compound & symmetry & system & functional & remark & result \\
\hline
Al4 Ba2 Ga3 Ge1 & P4̄m2 & biaxially strained by +1.5% in the (001) plane & r2SCAN+SOC & - & density of electronic states g(E) within roughly 0.2 eV on either side of the Fermi level 0.216 states/eV per atom; ΔE vs. the undeformed cell 3.427 meV per atom; mean in-plane stress (negative in compression) 1.548 GPa \\
Li4 Zn3 & R3̄m & initial space group R3̄m & PET-OMAD-S (machine-learned potential) & - & ΔEf -0.14 eV atom⁻¹ \\
Ga2 N1 Y6 & Fm3̄m & - & PBEsol & - & density of electronic states g(E) within roughly 0.2 eV on either side of the Fermi level 0.625 states/eV per atom; G_Hill 45.33 GPa; Hill-averaged Young's modulus 111.1 GPa; c11 122.1 GPa; c12 40.07 GPa; c44 48.44 GPa \\
ordered HgS₀.₃₇₅Se₀.₅Te₀.₁₂₅ & P4/mmm & - & LDA & doubtful: it includes the strain energy of another functional's geometry & ΔEf -0.12 eV atom⁻¹ \\
FePt3Ni8 & P2/m & +1.5% biaxial strain in the (100) plane & PBEsol+DMFT & - & largest local d moment surviving at long times in the paramagnet 2.673 Bohr magnetons; largest instantaneous d-shell magnetic moment 2.875 Bohr magnetons \\
Bi1 O6 Pb2 Ru1 & Fm3̄m & - & r2SCAN+rVV10 & - & calculated band gap Eg 0.15 eV \\
Al1 Ga4 Ir1 & I4/mcm & - & HSE06 & - & calculated band gap Eg 0.00 eV \\
S2 Se4 V2 W1 & P3m1 & - & r2SCAN+D3(BJ) & - & ΔEf -0.86 eV atom⁻¹ \\
Ag3 Nb5 & Cmm2 & - & HSE06 & - & ΔEf 0.13 eV atom⁻¹ \\
B1 Cu2 In1 Se4 & Fmm2 & - & revTPSS & doubtful: it includes the strain energy of another functional's geometry & energy relative to the I4̄ ordering -5.469 meV per atom \\
Co1 Ni3 Se4 & P4̄3m & biaxially strained by -0.5% in the (110) plane & PBEsol & - & density of electronic states g(E) within roughly 0.2 eV on either side of the Fermi level 0.767 states/eV per atom; spin polarisation of the electronic states near the Fermi level 30.92 %; maximum local spin moment 1.000 Bohr magnetons; orbital contribution to the magnetic moment of the most magnetic element 0.037 Bohr magnetons; ΔE vs. the undeformed cell 0.248 meV per atom; mean in-plane stress (negative in compression) -0.369 GPa \\
ordered Sc₂Al₀.₅In₀.₅Si₂ & P4/m & [110]–[001] shear strain: +6.75% & mBEEF & - & R at 589 nm 51.75 %; real refractive index (589 nm) 3.800; imaginary refractive index (589 nm) 2.909; real refractive index (193 nm) 1.583; imaginary refractive index (193 nm) 2.399 \\
delta-AuSn & P6₃/mmc & - & r2SCAN & - & density of electronic states g(E) within roughly 0.2 eV on either side of the Fermi level 0.317 states/eV per atom; mean magnitude of the group velocity on the Fermi surface 12.05 10⁵ m/s \\
ordered Ta₀.₅Nb₀.₅S₂ & P3̄m1 & biaxially strained by +1% in the (0001) plane & SCAN+rVV10 & - & density of electronic states g(E) within roughly 0.4 eV on either side of the Fermi level 0.666 states/eV per atom \\
Ge1 Ir1 Pd1 & P4/nmm & - & r2SCAN & - & density of electronic states g(E) within roughly 0.2 eV on either side of the Fermi level 0.624 states/eV per atom \\
CsReF6 & R-3 & - & optB86b-vdW & doubtful: it includes the strain energy of another functional's geometry & ΔEf -2.46 eV atom⁻¹ \\
Al1 Ga4 In2 P7 & R3m & pressure: 1.5 GPa & HSE06 & - & volume per atom 21.5 Å3/atom \\
Pb4HgTe5 & I4/mmm & - & PBEsol & - & ΔEf -0.28 eV atom⁻¹ \\
IrC₆N₆H₃ & P3̄1m & - & MGGAC & - & calculated band gap Eg 6.29 eV \\
Co8 Fe1 & I4/mmm & [110] axis strained uniaxially by -2% & r2SCAN & - & magnetic moment per atom 1.90 μB per atom \\
Ag9 Li1 & P4/m & - & SevenNet-0 (machine-learned potential) & - & ΔEf -0.06 eV atom⁻¹ \\
Al4 Cu2 Ni1 Pt1 & Imma & - & MACE-MPA-0 (machine-learned potential) & - & isotropic aggregate VS 2.110 km s⁻¹; ΘD (elastic) 300.5 K \\
SnInO4 & I-4m2 & - & r2SCAN & - & density 5.718 g cm⁻³; nearest-neighbor distance averaged over all atoms 2.062 angstrom; lattice parameter a 4.063 angstrom; length of lattice vector c 10.47 angstrom; ⟨d⟩ from the In site to its 6 NNs 2.157 angstrom \\
C1 Hf1 N1 W1 & P3m1 & - & r2SCAN & - & density 14.18 g cm⁻³; nearest-neighbor distance averaged over all atoms 2.218 angstrom; lattice parameter a 3.029 angstrom; length of lattice vector c 11.45 angstrom; ⟨d⟩ from the W site to its 6 NNs 2.217 angstrom \\